Computed values

| formula | case | theory | remark | (2−/3−) defect level above the top of the valence band [eV] | (2−/3−) defect level below the bottom of the conduction band [eV] | (3−/4−) defect level above the top of the valence band [eV] | (3−/4−) defect level below the bottom of the conduction band [eV] | (0/2−) defect level above the top of the valence band [eV] | (0/2−) defect level below the bottom of the conduction band [eV] |
|---|---|---|---|---|---|---|---|---|---|
| a-O0.6667Hf0.3333 | Pt-on-Hf substitution, avg. over sites | HSE06 | this method failed its lab check; a learned potential made the glass | 4.05 | 1.56 | 3.51 | 2.11 | 2.45 | 3.16 |